PW91 gives diamond (carbon) a calculated smallest direct gap of 5.660 eV. When it is measured, the smallest direct gap is 7.3 eV (diamond).
DFT-PBEsol gives hexagonal TaVN<sub>2</sub> [P-6m2] an elastic constant C33 of 886.9 GPa, an elastic constant C44 of 252.2 GPa, a Poisson's ratio (Hill average) of 0.209, a longitudinal speed of sound in a polycrystal of 7.832 km/s, a transverse speed of sound in a polycrystal of 4.751 km/s and an elastic Debye temperature of 735.5 K.